Simulation summary

| Formula | Symmetry | Case | Method | Remark | Harmonic average of the effective mass of holes over crystal directions [m_e] |
|---|---|---|---|---|---|
| Sn2ZrTiO6 | Pmm2, #25 | - | PBE | doubtful | 0.540 |
| ZnCd2F2Br4 | Pmmm, #47 | - | r2SCAN | doubtful | 1.280 |
| beta-Si3N4 | P63/m, #176 | +3% [11-20]/[1-100] shear strain | GLLB-SC | - | 1.171 |
| In2GaAlN4 | P3m1 | +1% biaxial strain in the (0001) plane, other dimensions held | MS2 | - | 0.266 |